Computed values

Crystal & Case & Theory & Remark & Initial-state chemical shift of the In 1s binding energy from its mean in the defect-free film [eV] & ΔEB(In 1s, initial state) with respect to the same site in the defect-free cell [eV] \\
\hline
a-InZnO (In:Zn = 2:1) & In atom (bonded to 5 O; to 6 O without the defect; 2.46 Å from the defect) at an O vacancy holding one H (charge +1; as H on metal; the missing O was bonded to 3 In and 1 Zn; nearest metals In at 2.1 Å, In at 2.2 Å, In at 2.5 Å, Zn at 2.7 Å and In at 3.6 Å) & DFT (r2SCAN) & not checked against measurements; a learned potential made the glass; includes a lasting rearrangement of the glass; without the cell's charged background, about 0.2 eV higher per unit of positive charge; with the core hole its sign may differ & 0.46 & 0.42 \\